Simulation summary

Sc2GaTe (Cmcm) was studied in Boltzmann equation in the hybrid HSE06 (remark: without scattering by electrons; metallic, and in good metals electrons carry most of the heat; the lattice part leaves out scattering by electrons, so may be too high), where its lattice thermal conductivity anisotropy ratio κ$_{max}$/κ$_{min}$ at room temperature (BTE, HSE06) equals 3.30, its min. principal κ$_{L}$ (300 K, BTE, HSE06) equals 2.97 W m-1 K-1, its direction-averaged lattice thermal conductivity κ$_{lat}$ at room temperature from the HSE06 phonon BTE equals 7.30 W m-1 K-1 and its average lattice thermal conductivity at room temperature for a grain size of 20 nm (HSE06) equals 3.11 W m-1 K-1.

Within Boltzmann equation in the hybrid HSE06, Ni$_{2}$BaF$_{6}$ (P$\bar{3}$1m, #162) (remark: without scattering by spins) is found to have a lattice thermal conductivity anisotropy ratio κ$_{max}$/κ$_{min}$ at room temperature (BTE, HSE06) of 1.25, a min. principal κ$_{L}$ (300 K, BTE, HSE06) of 2.72 W m-1 K-1, a direction-averaged lattice thermal conductivity κ$_{lat}$ at room temperature from the HSE06 phonon BTE of 3.17 W m-1 K-1 and an average lattice thermal conductivity at room temperature for a grain size of 50 nm (HSE06) of 2.2 W m-1 K-1.